Calculated properties

SbAsP2 (Cm) / SCAN+rVV10 / volume 26 Å³ per atom
Ga3Al2P2N3 (R3m) / DFT (LDA) / density of states within about 0.2 eV of the Fermi level 0.079 states/eV per atom
caesium tellurate (Cs2TeO4) (I4/mmm, #139) / hybrid DFT (HSE06) (remark: without LO-TO splitting) / highest zone-center phonon 764 cm⁻¹
Al5P3As2 (Imm2) / r2SCAN+D3(BJ) / volume 21 Å³ per atom
PtPdH6 (R-3, #148) / hybrid DFT (HSE06) / formation energy 0.1 eV per atom
Ti3Te (Cmcm) / DFT-PBEsol / elastic Debye temperature 325.8 K
HfSn2Te6 (R-3), at 2 GPa / optB88-vdW (remark: without LO-TO splitting) / highest zone-center phonon 166 cm⁻¹
Ba3Ca3Bi2SbH3 (R32), at 8 GPa / HSE03 / lowest optical phonon at the zone centre (negative if imaginary) 48.04 cm⁻¹
Ti3S3SeTe2 (P31m, #157) / vdW-DF3-opt1 / density of states within about 0.2 eV of the Fermi level 0.389 states/eV per atom
SnGa3 (Pm-3m, #221) / MS-B86bl (remark: doubtful) / density of states within about 0.2 eV of the Fermi level 0.358 states/eV per atom / mean Fermi velocity 13.51 10⁵ m/s
Zn5Au (P-62m, #189), pressure: 5 GPa / hybrid DFT (HSE06) / calculated band gap 0.0 eV
MoVSe3Te (P3m1, #156) / rVV10 / volume 22 Å³ per atom
AlCuAuHf (F-43m, #216) / hybrid DFT (HSE06) / density of states within about 0.2 eV of the Fermi level 0.273 states/eV per atom / mean Fermi velocity 8.475 10⁵ m/s / shear modulus (Hill average) 36.21 GPa / Young's modulus (Hill average) 100.3 GPa / elastic constant C11 172.4 GPa / elastic constant C12 132.7 GPa
Bi2Sn2ZrTi (P4mm, #99) / DFT (LDA) / lowest optical phonon at the zone centre (negative if imaginary) 68.56 cm⁻¹
GaMn (Pm-3m, #221) / HISS / magnetic moment 2.2 μB per atom
SnInCu (F-43m, #216) / r2SCAN+D3(BJ)-ATM / formation energy 0.0 eV per atom